Simulation summary

## alpha-Si3N4, Ir replacing Si, on the 6c site with 4 N neighbours at a mean 1.74 Å
HSE06 results
full width at half maximum of the emission band at 300 K for hole capture at charge -1: 0.64 eV

## (10-14) surface of MnCl2, reaction Mn* + 2 Cl* + 2 pyridine(g) → Mn vacancy + MnCl2(py)2(g) (py = pyridine) at a top Mn atom (originally bonded to 5 Cl), 1.58 nm² cell
ωB97M-V//r2SCAN+rVV10 results
remark: not checked against measurements
overall energy of reaction per atom etched: 0.69 eV

## clean Mo(110), reaction C5H5* + H* → CpH (ligand's removal by adsorbed hydrogen; following CpH → C5H5* + H*), 1.12 nm² cell
RPBE//r2SCAN+rVV10 results
remark: not checked against measurements
E_act: 0.95 eV
activation energy of the reverse reaction starting from the adsorbed products: 0.20 eV
maximum uphill energy along the full pathway through desorption, from any state to any later one: 1.75 eV

## TiTaN2 in I4_1/amd, Ni replacing Ti, an ordered alloy
r2SCAN results
remark: not checked against measurements
dissolution energy of Ni with elemental bulk Ni and Ti as reference states: 3.31 eV